DFT results

According to HSE06 on r²SCAN geometries, an In atom (with a share of the trapped electrons; neighbours O at 2.13, 2.14, 2.35 and 2.55 Å; nearest metal In at 2.91 Å; 5.1 Å from the defect) at an O vacancy holding one H (charge -1; as H on metal; the missing O was bonded to 4 In; nearest metals In at 2.2 Å, In at 2.2 Å, In at 2.2 Å, In at 2.3 Å and In at 3.6 Å) in amorphous oxide with a metal composition of In:Ga:Zn = 10:1:1 (remark: such values missed their lab check, which had only other elements; a learned potential made the glass; it may ionize in a larger cell; metals trap two of the electrons, and in HSE06 such forms are almost never as stable as charge +1) has a ¹¹⁵In NMR quadrupolar coupling parameter C_Q of 379 MHz and an EFG asymmetry parameter η of 0.85.
According to CCSD(T)//ωB97X-D3(BJ), the GaCl⁻ + AsH3 channel of dissociative attachment to GaCl(AsH3) in the gas phase (remark: not checked against measurements) has a thermochemical threshold Eth(0 K) of -0.11 eV.
At the PW6B95-D3(BJ)//ωB97X-D3(BJ) level, the gas-phase reaction MoH2Cp2 + SiCl(OSiH3)3 → MoH2CpCl + Si(OSiH3)3(cyclo[CHCHCHCHCH]) (second reactant: a molecular model of a chloride; surface modeled: silica) (remark: not checked against measurements) shows an enthalpy change of the reaction at 298 K of 197.2 kJ/mol.
At the RPBE//r²SCAN+rVV10 level, the etch step (*N)2(*NH)Si(NH2) + HF(g) → (*N)2SiF(NH2)···*NH2 (HF adding across the Si-N back bond (to *NH)) on amorphous Si3N4 with 4.3 NH2 and 4.3 NH per nm² (at the Si that starts bonded to N at 1.71, N at 1.71, N at 1.81 and N at 1.85 Å, 1.16 nm² cell) (remark: not checked against measurements; one patch of a glass that a learned potential made; one site of one small amorphous model; the surface is metastable, as it has a lower form) shows an initial-state adsorption energy Ead (negative for binding) of -0.57 eV.
At the PBEsol on r²SCAN+rVV10 geometries level, B1 MgO with 2 substitutional Be on the Mg sublattice per 16-formula-unit supercell (single SQS, (001) film under +2% biaxial strain, space group P1, pseudocubic axes a ≤ b) (remark: not checked against measurements) shows an a-axis Born effective charge averaged over the O atoms of -1.97 e, an average Born dynamical charge of O along b of -1.97 e and an average Born effective charge of O along the c axis of -1.95 e.
According to r²SCAN+rVV10//rev-vdW-DF2, cyclo[C(CHCH)CHCHCHCH]* → cyclo[C(CHCH)CCHCHCH]* + H* on Ir(211) (remark: not checked against measurements) has an energy of reaction with all species adsorbed separately of -0.46 eV.
According to HSE06 on r²SCAN geometries, an O atom (bonded to 3 Ga; 2.20 Å from the defect) at interstitial H (charge -1; as a hydroxyl; nearest metals In at 2.7 Å, In at 2.7 Å, Ga at 2.9 Å, In at 3.0 Å and In at 3.0 Å) in amorphous In-Ga oxide (In:Ga = 1:1) (remark: such values missed their lab check; a learned potential made the glass; metals trap two of the electrons, and in HSE06 such forms are almost never as stable as charge +1) has a ¹⁷O QCC (C_Q) of 4.40 MHz.
At the rev-vdW-DF2 level, Rh(acac)2 adsorbed on Rh(111) (acac: acetylacetonate) (remark: this method missed its lab check) shows a formation energy w.r.t. Rh(s) + CH4(g) + H2O(g) + H2(g) of 8.85 eV.
According to rev-vdW-DF2//r²SCAN+rVV10, an inhibitor layer of methanesulfonic acid (bound by MeSO3H + OH* → CH3SO3* + H2O) on methylated amorphous SiO2 with 2.8 × 10¹⁴ Si-CH3/cm² and 1.4 × 10¹⁴ OH/cm² (SiOCH model) (1.45 nm² surface unit cell) (remark: r2SCAN+rVV10 missed its lab check on layers' densities and losses; another form might fill its gaps; one patch of a glass that a learned potential made; the slab may have a lower form) has a coverage at saturation, defined by site exhaustion or by further molecules gaining over 0.5 eV less than the first of 0.7 molecules per nm².
At the r2SCAN level, an O atom (bonded to 2 In and 1 Zn; 3.21 Å from the defect) at an O vacancy (charge +2; the missing O was bonded to 3 In; nearest metals In at 2.6 Å, In at 2.6 Å, In at 2.7 Å, In at 3.1 Å and In at 3.5 Å) in amorphous oxide with a metal composition of In:Ga:Zn = 3:1:1 (remark: not checked against measurements; a learned potential made the glass; without the cell's charged background, about 0.2 eV higher per unit of positive charge; with the core hole its sign may differ) shows an initial-state O 1s core-level shift (CLS) from the mean O binding energy in the defect-free film of 0.06 eV and an initial-state contribution to the O 1s binding energy shift, referenced to the same atom with no defect present of 0.18 eV.
At the r²SCAN on r²SCAN+rVV10 geometries level, one Kr atom in borophosphosilicate glass (BPSG) with 3 B and 2 P atoms per 14 Si atoms (Si28B6P4O75 cell) (deepest energy well in a single cell, centered 3.09 Å from the closest atom of the undisturbed matrix, with a closest contact of 3.23 Å between Kr and O) (remark: not checked against measurements; the glass is a bond-switching model) shows an incorporation energy relative to the isolated gas species (negative if bound) of 0.02 eV.
According to LDA, baddeleyite-type (P21/c) ZrO2 with 12.5% V substitution and 3.12% charge-compensating vacancies, both as a share of cation sites (stress-free, Zr27V4O64 SQS supercell, one configuration) (remark: not checked against measurements) has an energy relative to the polar orthorhombic Pca2_1 phase of -43.3 meV per formula unit.